Simulation summary

amorphous InGaZnO4 (cooled at 3 K/ps), In atom (bonded to 5 O at 2.04 to 2.27 Å), defect-free, quenched sample 1 by r2SCAN with semicore states (remark: such values missed their lab check, which had only other elements; a learned potential made the glass) -> ¹¹⁵In NMR quadrupolar coupling parameter C_Q 209 MHz